Computed values

1. dissociative (e,2e) reaction of gas-phase CF3NF2 leading to neutral NF2CF2 and the F⁺ ion, parent molecule: pentafluoromethylamine: B2GP-PLYP-D3(BJ)//ωB97X-D3(BJ) (remark: this method's mean absolute error is over its lab check's limit) 0 K thermochemical threshold energy 22.64 eV
2. electron-impact ionization of GaH3(PH3)(g) with fragmentation (ion: GaH3⁺ as weakly associated fragments, neutral: PH3, outgoing electrons: 2): PBE0-D3(BJ)//ωB97X-D3(BJ) (remark: not checked against measurements) 0 K thermochemical threshold energy 10.63 eV
3. gas-phase dissociative electron attachment e⁻ + MoCp2Me → MoCp2 + CH3⁻: B2GP-PLYP-D3(BJ)//ωB97X-D3(BJ) (remark: not checked against measurements) 0 K thermochemical threshold energy 1.95 eV
4. O atom elimination from CrOBr3 upon gas-phase electron capture to leave the CrBr3⁻ anion: PBE0-D3(BJ)//ωB97X-D3(BJ) (remark: not checked against measurements) 0 K thermochemical threshold energy -0.04 eV
5. gas-phase dissociative electron attachment e⁻ + CF3CF=CH2 → CF3 + CH2=CF⁻, parent molecule: 2,3,3,3-tetrafluoropropene: ωB97M-V//ωB97X-D3(BJ) (remark: not checked against measurements) 0 K thermochemical threshold energy 3.08 eV
6. F atom elimination from SiHFCl upon gas-phase electron capture to leave the SiHCl⁻ anion: B2GP-PLYP-D3(BJ)//ωB97X-D3(BJ) (remark: not checked against measurements) 0 K thermochemical threshold energy 4.03 eV
7. the gas-phase dissociative ionization e⁻ + BMe(NH2)2 → B(NH2)2⁺ + CH3 + 2 e⁻: CCSD(T)//ωB97X-D3(BJ) (remark: not checked against measurements) 0 K thermochemical threshold energy 10.28 eV
8. gas-phase ion-pair formation e⁻ + GeMe2Br → GeMeBr⁺ + CH3⁻ + e⁻: PBE0-D3(BJ)//ωB97X-D3(BJ) (remark: not checked against measurements) 0 K thermochemical threshold energy 10.39 eV
9. reaction Rh(CO)(PF3)(g) + e⁻ → Rh(PF3)(g) + CO⁺(g) + 2e⁻: PBE0-D3(BJ)//ωB97X-D3(BJ) (remark: not checked against measurements) 0 K thermochemical threshold energy 15.62 eV
10. reaction TiF3(OH)(g) + e⁻ → TiF3(g) + OH⁺(g) + 2e⁻: B2GP-PLYP-D3(BJ)//ωB97X-D3(BJ) (remark: not checked against measurements) 0 K thermochemical threshold energy 17.53 eV
11. gas-phase dissociative electron attachment e⁻ + SeHMe → SeMe + H⁻: PBE0-D3(BJ)//ωB97X-D3(BJ) (remark: not checked against measurements) 0 K thermochemical threshold energy 2.50 eV
12. dissociative electron attachment to gas-phase ZrCl(OH)2 forming OH⁻ and ZrCl(OH): ωB97M-V//ωB97X-D3(BJ) (remark: not checked against measurements; a ground state's spin is unsure) 0 K thermochemical threshold energy 4.01 eV
13. gas-phase dissociative ionization e⁻ + GeH2(OMe)2 → GeH2(OMe) + OCH3⁺ (rearranged) + 2 e⁻: B2GP-PLYP-D3(BJ)//ωB97X-D3(BJ) (remark: not checked against measurements) 0 K thermochemical threshold energy 11.11 eV
14. gas-phase dissociative ionization e⁻ + 1,3,5-C6H3F3 → C6H3F2 (SMILES Fc1c[c]cc(F)c1) + F⁺ + 2 e⁻, parent molecule: 1,3,5-trifluorobenzene: CCSD(T)//ωB97X-D3(BJ) 0 K thermochemical threshold energy 22.70 eV
15. gas-phase dissociative ionization e⁻ + Sn(CH2Ph)Cl3 → Sn(CH2Ph)Cl2⁺ + Cl + 2 e⁻: r2SCAN-D4//ωB97X-D3(BJ) (remark: not checked against measurements) 0 K thermochemical threshold energy 11.04 eV
16. I atom elimination from GeCl2I2 upon gas-phase electron capture to leave the GeCl2I⁻ anion: PBE0-D3(BJ)//ωB97X-D3(BJ) (remark: not checked against measurements) 0 K thermochemical threshold energy -1.30 eV